DD-PBE0 on HSE06 geometries run on gallium(III) arsenide, B dopant on a Ga site neighboring a Ga vacancy defect, charge -1, spin 1, about Cs symmetry, nucleus: As with 4 Ga at 2.45 to 2.48 Å, 4.07 Å from the atom with the most spin, mean of 2 alike (remark: the isotropic part lacks core polarization) finished: Fermi contact hyperfine constant of ⁷⁵As = 5.58 MHz, ⁷⁵As anisotropic HFCC (A∥ − A_iso)/2 = 8.14 MHz